Compound; Symmetry; Case; Functional; Result
CaReF6; R-3m; -; HSE; largest spin moment on one atom 1.788 μB
Ir-Mn-Ag compound IrMn₃Ag₂; Pm; -1% biaxial strain in the (001) plane; r²SCAN; volume 15.5 Å³ per atom
Cu7Ni2Sn2Sb; P-3m1; -; GGA-PBEsol; energy of formation -0.01 eV per atom
calcium lutetium nickel phosphide Ca₂LuNi₇P₃; I-4m2; on the lattice of Ca2LuPt7P3; HSE; density of states within about 0.4 eV of the Fermi level 0.406 states/eV per atom